According to PBEsol, calcium hydride (space group Fm-3m) (started as Pa-3) has an E − E_rutile of -111.9 meV atom⁻¹.
At the SCAN0 level, SnSi5 (space group P2/c) shows a theoretical lowest direct band-gap energy E_dir of 1.528 eV.